## Sn2CSi (space group P-4m2)
DFT-LDA results
formation energy per atom: 0.67 eV per atom

## TiSe2, sheet, -1.5% biaxial strain in its plane
r2SCAN meta-GGA results
softest optical mode frequency at q = 0 (negative if unstable): 129.6 cm⁻¹

## tetragonal MoTiHfN3 (space group I4mm)
revTPSS results
remark: doubtful: it includes the strain energy of another functional's geometry
formation energy per atom: -1.29 eV per atom

## wurtzite lithium bromide, -4.5% [1-100] uniaxial strain
DFT (PBEsol) results
softest optical mode frequency at q = 0 (negative if unstable): 37.40 cm⁻¹
direction-averaged optical dielectric constant: 2.866
directionally averaged long-wavelength refractive index: 1.693
experimental value: unstrained LiBr (Fm-3m): electronic permittivity = 3.16 (square of refractive index), refractive index = 1.784 (at 589 nm, 298 K)

## Cd2SeTe (space group Amm2)
MACE-MPA-0 (machine-learned potential) results
formation energy per atom: -0.41 eV per atom

## orthorhombic ordered Hf0.5Zr0.5GeO4 (space group C222)
DFT (PBEsol) results
formation energy per atom: -2.54 eV per atom

## epsilon-Ti2N (space group P42/mnm), +1.5% uniaxial strain along [100]
DFT-LDA results
electronic DOS in a window of about ±0.2 eV centered on the Fermi energy: 0.473 states/eV per atom
strain energy: 1.755 meV atom⁻¹
uniaxial stress (+ tensile, − compressive): 3.151 GPa

## Ta2WMoS8 (space group Pmm2), +0.8% uniaxial strain along [100]
PBE+D3(BJ) results
lattice parameter a: 3.258 Å
unit-cell edge length b: 11.96 Å
c: 5.597 Å
calculated density: 6.840 g/cm^3
mean NN distance: 2.422 Å
minimum first-shell coordination distance d_min of Ta: 2.445 Å

## monoclinic ordered Ga1.5Al0.5NP (space group Cm), sheared by +2.25% between the [010] and [100] axes
SCAN results
electronic DOS in a window of about ±0.2 eV centered on the Fermi energy: 0.065 states/eV per atom

## TaHfSe2Te2, 2D sheet, same cell size and shape as HfVSe2Te2
DFT (PBEsol) results
electronic DOS in a window of about ±0.2 eV centered on the Fermi energy: 0.463 states/eV per atom

## B2 VMn
CHGNet 0.3.0 (machine-learned potential) results
arithmetic mean of the Voigt and Reuss shear moduli: 32.71 GPa
Young's modulus E in the Hill approximation: 92.88 GPa
C11: 242.7 GPa
C12: 167.5 GPa
C44: 29.81 GPa
polycrystalline Poisson's ratio ν (Hill average): 0.420

## fluorite-type CoSi2 (space group Fm-3m), -1.5% biaxial strain in the (111) plane
r2SCAN meta-GGA results
remark: without LO-TO splitting
highest-frequency Γ mode without LO–TO splitting: 368 cm⁻¹

## hexagonal zinc silicon nitride (space group P-6m2)
DFT-LDA results
electronic DOS in a window of about ±0.2 eV centered on the Fermi energy: 0.377 states/eV per atom
mean Fermi speed: 3.567 10⁵ m/s

## Ba2SnTiO6 (space group P4/mmm)
vdW-DF-cx results
remark: doubtful: it includes the strain energy of another functional's geometry
formation energy per atom: -3.03 eV per atom

## GaInN2 (space group P4/mmm)
PET-MAD-S 1.6 (machine-learned potential) results
volume per atom: 11.1 A^3/atom

## orthorhombic Ge7C (space group Amm2)
DFT (PBEsol) results
volume per atom: 20.0 A^3/atom